Q: What does RPBE give for lattice diffusion of Zn in Rh (remark: the same calculation in r2SCAN missed its lab check)?
A: The relative stability of substitutional Zn (energy above the lowest-energy Zn state there) is 0.00 eV and the relative energy of the substitutional Zn–vacancy pair on Rh sites, referenced to the most stable Zn state there is 1.65 eV.